Computed values

Gd3SbO3 in C2/m / r2SCAN / electron effective mass m_n* (density of states): 3.4 mₑ / effective DOS N_c (T = 300 K): 1.6e+20 cm^-3 / energy offset of the next same-spin conduction band: 0.03 eV / hole mass: 0.38 mₑ / density-of-states mass m_d* for holes: 1.8 mₑ / 300 K effective density of valence-band states N_V: 5.9e+19 cm^-3
BaCuHgF6 in C2 / r2SCAN / electron effective mass m_n* (density of states): 14 mₑ / effective DOS N_c (T = 300 K): 1.3e+21 cm^-3 / energy offset of the next same-spin conduction band: 0.37 eV / spin splitting between the conduction band edges: 0.37 eV / density-of-states mass m_d* for holes: 24 mₑ / 300 K effective density of valence-band states N_V: 2.9e+21 cm^-3
Tb2Ti2O5S2 in I4/mmm / r2SCAN / electron effective mass m_n* (density of states): 2.1 mₑ / effective DOS N_c (T = 300 K): 7.6e+19 cm^-3 / energy separation to the next conduction band: 0.02 eV / hole mass: 0.76 mₑ / density-of-states mass m_d* for holes: 2.4 mₑ / 300 K effective density of valence-band states N_V: 9.6e+19 cm^-3
KBBr3 in P21/c / r2SCAN+rVV10 / electron effective mass m_n* (density of states): 1.4 mₑ / effective DOS N_c (T = 300 K): 4.2e+19 cm^-3 / energy separation to the next conduction band: 0.00 eV / hole mass: 4.0 mₑ / density-of-states mass m_d* for holes: 7.7 mₑ / 300 K effective density of valence-band states N_V: 5.4e+20 cm^-3